Simulation summary

## Zr3Co (Pnma)
r2SCAN results
lightness (L*): 81
CIE 1976 a* coordinate: -1
CIE 1976 b* coordinate: 2
chroma in the CIE L*a*b* colour space: 3

## Ti2Nb2Rh (I4/mmm)
r2SCAN results
lightness (L*): 83
CIE 1976 a* coordinate: 0.00
CIE 1976 b* coordinate: 7
chroma in the CIE L*a*b* colour space: 7

## LaPd$_{2}$In (P6$_{3}$/mmc, hexagonal)
r2SCAN results
lightness (L*): 67
CIE 1976 a* coordinate: 13
CIE 1976 b* coordinate: -1
chroma in the CIE L*a*b* colour space: 13

## pentaniobium trisilicide (I4/mcm, tetragonal)
r2SCAN results
lightness (L*): 76
CIE 1976 a* coordinate: 3
CIE 1976 b* coordinate: 3
chroma in the CIE L*a*b* colour space: 4

## PrMgGa (P$\bar{6}$2m, hexagonal)
r2SCAN results
lightness (L*): 82
CIE 1976 a* coordinate: -3
CIE 1976 b* coordinate: 7
chroma in the CIE L*a*b* colour space: 8

## YFeC (Imma, orthorhombic)
r2SCAN results
lightness (L*): 70
CIE 1976 a* coordinate: 3
CIE 1976 b* coordinate: 0.00
chroma in the CIE L*a*b* colour space: 3

## Ag2Al13 (P-1)
r2SCAN results
lightness (L*): 93
CIE 1976 a* coordinate: 0.00
CIE 1976 b* coordinate: -1
chroma in the CIE L*a*b* colour space: 1

## Nb$_{6}$CoGa$_{2}$ (P$\bar{6}$2m, hexagonal)
r2SCAN results
lightness (L*): 80
CIE 1976 a* coordinate: 0.00
CIE 1976 b* coordinate: 3
chroma in the CIE L*a*b* colour space: 3

## Y6PdTe5 (C2/m)
r2SCAN+rVV10 results
lightness (L*): 56
CIE 1976 a* coordinate: 6
CIE 1976 b* coordinate: -2
chroma in the CIE L*a*b* colour space: 6

## PdAu$_{2}$Zn (P4/mmm, tetragonal)
r2SCAN results
lightness (L*): 83
CIE 1976 a* coordinate: -1
CIE 1976 b* coordinate: 8
chroma in the CIE L*a*b* colour space: 8

## Rh$_{8}$Pt$_{3}$ (C2/m, monoclinic)
r2SCAN results
lightness (L*): 92
CIE 1976 a* coordinate: 0.00
CIE 1976 b* coordinate: 3
chroma in the CIE L*a*b* colour space: 3

## La$_{2}$Ni$_{3}$PdSn$_{4}$ (P$\bar{4}$m2, tetragonal)
r2SCAN results
lightness (L*): 73
CIE 1976 a* coordinate: 2
CIE 1976 b* coordinate: 6
chroma in the CIE L*a*b* colour space: 7

## ScHfPtCu (F-43m)
r2SCAN results
lightness (L*): 66
CIE 1976 a* coordinate: 13
CIE 1976 b* coordinate: 12
chroma in the CIE L*a*b* colour space: 18

## TiFe$_{3}$Co$_{4}$ (Pmmm, orthorhombic)
r2SCAN results
lightness (L*): 80
CIE 1976 a* coordinate: 0.00
CIE 1976 b* coordinate: 0.00
chroma in the CIE L*a*b* colour space: 1

## Fe$_{2}$Rh (Cmmm, orthorhombic)
r2SCAN results
lightness (L*): 80
CIE 1976 a* coordinate: -1
CIE 1976 b* coordinate: 0.00
chroma in the CIE L*a*b* colour space: 1

## C15 LaRh2 (Fd-3m)
r2SCAN results
lightness (L*): 81
CIE 1976 a* coordinate: 5
CIE 1976 b* coordinate: 6
chroma in the CIE L*a*b* colour space: 8